Simulation summary

* Ga3NPAs [P3m1], ε_biax = +1.2% in the (11-20) plane: GGA-PBEsol lattice constant a 3.710 Å, lattice constant c 9.238 Å, density 5.015 g/cm³, mean distance to the nearest neighbour 2.185 Å, shortest distance from Ga to its first shell of neighbours 1.962 Å, longest distance from Ga to its first shell of neighbours 2.480 Å
* O3-NiNaO2 [R-3m], pressure: 5 GPa: GGA-PBE lattice constant a 2.961 Å, lattice constant c 15.43 Å, density 4.834 g/cm³, mean distance to the nearest neighbour 2.065 Å; vs experimental value: NiNaO2 (hexagonal, R-3m) at ambient pressure: a = 2.96, c = 15.77 Å (high-temperature form, above 220 C); NiNaO2 (monoclinic low-temperature form, C2/m) at ambient pressure: density = 4.72 g/cm³